First-principles data

Cu4Sn3Bi (Pmm2), Sb substituting for Sn (site 3 of 3), 8.33% Sb / r2SCAN / average DOS within approximately ±0.4 eV of the Fermi level 0.350 states/eV per atom
trigonal Ag5In3 (P3m1), neutral missing Ag atom (site 1 of 5), supercell of 32 atoms / HSE06 / average DOS within approximately ±0.4 eV of the Fermi level 0.289 states/eV per atom
orthorhombic Au2In2Bi(100) surface (Cmc21), 8.6 Å thick layer / N12 / WF 3.90 eV
KScTe4 (P4/nbm) / PBEsol / average volume per atom 31.1 A^3/atom
rhombohedral perovskite LaCuO3 / MVS / average DOS within approximately ±0.4 eV of the Fermi level 0.250 states/eV per atom
tetragonal MgCu4P2(001) surface (P42/mnm), 5.6 Å thick layer / PBEsol / average DOS within approximately ±0.2 eV of the Fermi level 0.291 states/eV per atom
tetragonal LiUN2(001) surface (I41/amd), 13.8 Å thick layer / r2SCAN (remark: doubtful: it includes the strain energy of another functional's geometry) / surface formation energy 0.82 J/m²
Ti5TaRu6 (Immm), neutral Ta-on-Ru antisite (next to 2 Ta and 6 Ti), 24-atom cell / LDA (remark: doubtful: the average over energy may be far from the value at the Fermi level itself, and can even change the other way) / average DOS within approximately ±0.4 eV of the Fermi level 0.386 states/eV per atom
cubic YbHg(110) surface (Pm-3m), 15.6 Å thick layer / optB86b-vdW / WF 3.50 eV
Cu2InAlO4 (C2/m), neutral Al vacancy, 32-atom cell / B3LYP / theoretical largest energy gap near the Fermi level 1.146 eV / theoretical energy gap between occupied and unoccupied states 0.499 eV / cell spin magnetic moment 3 Bohr magnetons / maximum spin magnetic moment on a single atom 0.386 Bohr magnetons
monoclinic H4CoO2Br2 (C2/m), neutral missing H atom, 27-atom cell, μi = μi(pure element) / PBEsol / E_f 1.67 eV
triclinic SnGe3Si12 (P1), neutral missing Si atom (site 2 of 12), supercell of 48 atoms / LDA / maximum spin magnetic moment on a single atom 0.000 Bohr magnetons
orthorhombic Cd2ZnSe3(010) surface (Imm2), 12.6 Å thick layer / PBEsol / VBM depth below vacuum 5.60 eV
Mg5AgZn2 (Fmmm), Al substituting for Zn, 1 in 8 / r2SCAN / lattice parameter a 9.884 Å / b 9.970 Å / c-axis length 12.71 Å / doped-site bond distance d_avg, averaged over the 9 nearest neighbours 2.813 Å / volumetric strain based on volume per atom 0.965 %
monoclinic AgBiW2O8 (silver bismuth tungstate) (C2/m), neutral native Bi interstitial, 24-atom cell, μi = μi(pure element) / HSE06 (remark: doubtful: it includes the strain energy of another functional's geometry) / E_f 4.37 eV
NbSn3S8, neutral Nb antisite on the Sn site (site 1 of 2) in a sheet, 36-atom cell, μi = μi(pure element) / r2SCAN / E_f -2.12 eV
cubic CdZrF6 (cadmium hexafluorozirconate) (Fm-3m), (001) face, 16.9 Å thick layer / r2SCAN / surface formation energy 0.32 J/m²
tetragonal La2Ni2Sn(100) surface (P4/mbm), 7.5 Å thick layer / HSE12 / WF 2.43 eV
orthorhombic Ni5In3 (Cmmm) / PBEsol / average DOS within approximately ±0.4 eV of the Fermi level 0.577 states/eV per atom
orthorhombic Li2TlCl3(010) surface (Immm), 7.7 Å thick layer / HISS / VBM depth below vacuum 7.38 eV
monoclinic ZrSnPtS6 (Cm), neutral missing Zr atom, supercell of 36 atoms / HSE06 / theoretical energy gap between occupied and unoccupied states 0.979 eV / cell spin magnetic moment 0.000 Bohr magnetons / maximum spin magnetic moment on a single atom 0.497 Bohr magnetons
CuSbSe (P213), Mn substituting for Sb, 1 in 8 / LDA / average DOS within approximately ±0.4 eV of the Fermi level 0.397 states/eV per atom / degree of spin polarisation around EF -7.82 % / cell spin magnetic moment 4.657 Bohr magnetons / maximum spin magnetic moment on a single atom 4.325 Bohr magnetons
cubic Sc6Ga2N(111) surface (Fm-3m), 10.0 Å thick layer / r2SCAN / average DOS within approximately ±0.2 eV of the Fermi level 1.068 states/eV per atom
tetragonal scheelite bismuth vanadate / BEEF-vdW / theoretical largest energy gap near the Fermi level 2.204 eV / theoretical energy gap between occupied and unoccupied states 2.204 eV
trigonal YScAu2Ga2(11-20) surface (P-3m1), 6.6 Å thick layer / HSE06 / average DOS within approximately ±0.2 eV of the Fermi level 0.566 states/eV per atom
theta-CuGa2 / r2SCAN+D3(BJ) (remark: doubtful: it includes the strain energy of another functional's geometry) / E_f -0.08 eV/atom
Ru4Ir4Co (I4/mmm) / SG4 / average DOS within approximately ±0.4 eV of the Fermi level 1.000 states/eV per atom
Al8P5Sb3 (Amm2), neutral Sb vacancy (site 1 of 2), 32-atom cell / PBEsol / cell spin magnetic moment 0.925 Bohr magnetons / maximum spin magnetic moment on a single atom 0.108 Bohr magnetons
K2AuSb (Cmcm), neutral K interstitial, 32-atom cell, from the pure elements / N12 (remark: doubtful: it includes the strain energy of another functional's geometry) / E_f 1.61 eV
hexagonal NbNi2Al (P63/mmc) / HSE06 / theoretical VBM–CBM gap 0.00 eV; vs expt.: NbNi2Al (Heusler, Fm-3m): band gap = 0 eV (a metal, no gap)
tetragonal LaFeSi (P4/nmm) / PBEsol+DMFT / maximum dynamically screened moment of a d shell in the paramagnetic state 0.291 Bohr magnetons / maximum short-time (τ = 0) d-shell moment 1.721 Bohr magnetons / quasiparticle mass enhancement 1/Z 1.259
orthorhombic Ta4Co5IrAl6 (Fmm2) / PET-OMat-S (machine-learned potential) / compression modulus 169 GPa